When Zr on Al's site next to interstitial H in α-Al2O3 [R-3c] (charge -2, spin 1, about C3 symmetry, nucleus: Al with 6 O at 1.81 to 1.99 Å, 3.64 Å from the atom with the most spin, mean of 3 alike) is calculated with r2SCAN on HSE06 geometries (remark: the isotropic part lacks core polarization), the isotropic ²⁷Al hyperfine coupling a is 11.0 MHz and the axial ²⁷Al hyperfine coupling b (A∥ = a + 2b) is 0.56 MHz.
When the complex formed by Al-site Mg and Al-site Mg in wurtzite AlN (charge 0, spin 1, about Cs symmetry, nucleus: Al with 4 N at 1.89 to 1.90 Å, 5.76 Å from the atom with the most spin) is calculated with r2SCAN on HSE06 geometries (remark: the isotropic part lacks core polarization), the isotropic ²⁷Al hyperfine coupling a is 3.28 MHz and the axial ²⁷Al hyperfine coupling b (A∥ = a + 2b) is 0.23 MHz.
When the complex formed by Hf-site Al and O-site F in ordered Hf0.5Zr0.5O2 [Pc] (polar orthorhombic phase, Hf and Zr in alternate (001) planes, charge -1, spin 1/2, on the O site with 2 Hf and 1 Zr at a mean 2.11 Å, about C1 symmetry, nucleus: Al with 5 O at 1.89 to 2.00 Å and 1 F at 1.93 Å, part of the defect, 4.05 Å from the atom with the most spin) is calculated with r2SCAN on HSE06 geometries (remark: the isotropic part lacks core polarization), the isotropic ²⁷Al hyperfine coupling a is 0.80 MHz and the axial ²⁷Al hyperfine coupling b (A∥ = a + 2b) is 0.21 MHz.